Simulation summary

Within DFT-HSE06, AlInSrS4 in No. 125 is found to have a mass density of 3.315 g/cm3, a ⟨dNN⟩ of 2.422 Å, a unit-cell edge length a of 7.529 Å, a c of 6.320 Å and an avg. distance from In to its 4 NNs of 2.477 Å.

Within MACE-MPA-0 (machine-learned potential), Zn2Ni3La in No. 63 (remark: without LO-TO splitting) is found to have a maximum zone-center phonon frequency (no LO-TO splitting) of 275 1/cm.

Neutral O in an interstitial position (O_i) in SnCa3Se4 in No. 65 (32-atom cell) was studied in DFT-r2SCAN, where its theoretical max. energy gap near EF equals 1.488 eV and its theoretical energy gap between occupied and unoccupied states equals 1.488 eV.

Within DFT-r2SCAN, Ti substituting for Y (site 2 of 2) in Y2ZnO4 in C2/m (1 in 8) is found to have a theoretical max. energy gap near EF of 1.780 eV and a theoretical energy gap between occupied and unoccupied states of 0.502 eV.

Within DFT-r2SCAN, a Ra atom occupying a Fr lattice site (Ra_Fr) in ScFrSe2 in No. 194 (1 in 8) (remark: doubtful) is found to have a substitution energy E_sub of -0.18 eV.

Within DFT-PBEsol, a Re atom occupying a Nb lattice site (Re_Nb) (6-fold site) in Nb4Ba5O15 in No. 164 (1 in 4) (remark: doubtful: the moment doesn't fit the electron count, so bands are partly filled on this k-mesh) is found to have a total spin moment per cell of 1.6 μB and a largest local spin magnetic moment μ_spin of 0.693 μB.

A (110)-oriented film of Ag2Ta3 (about 7 Å thick, with Cu for the outermost Ag) was studied in DFT-HSE06, where its near-Fermi-level density of states (DOS, window half-width ≈ 0.2 eV) equals 0.467 states/eV per atom.

A Lu atom occupying an Yb lattice site (Lu_Yb) in Yb4As3 in No. 220 (1 in 16) was studied in MS2 (remark: doubtful: it includes the strain energy of another functional's geometry), where its substitution energy E_sub equals -1.02 eV.

A Ba atom occupying a K lattice site (Ba_K) (10-fold site) in PdK3H5 in No. 127 (1 in 12) was studied in DFT-PBEsol, where its total spin moment per cell equals 1 μB and its largest local spin magnetic moment μ_spin equals 0.064 μB.

Within PET-OMAD-S (machine-learned potential), a neutral vacancy on the Ge sublattice (V_Ge) (site 5 of 5) in SnGe11 in No. 21 (24-atom cell, Sn-rich) is found to have a formation enthalpy of 2.12 eV.

The (100) surface of LaBS3 in P21/m (15.1 Å film) was studied in TASK, where its ionization energy equals 5.78 eV.

Within r2SCAN+SOC, a Cd atom occupying an Al lattice site (Cd_Al) (14-fold site) in Al3Ni2Pt in No. 123 (1 in 12) (remark: doubtful) is found to have a substitution energy E_sub of 1.63 eV.